Ge1 Ir1 Pt1 Si1 (Pm, monoclinic), +3.6% (001) biaxial strain by PBE => density of states within about 0.2 eV of the Fermi energy 0.192 states/eV per atom, total energy per atom referenced to zero strain 34.38 meV per atom, average in-plane stress (tensile positive) 9.170 GPa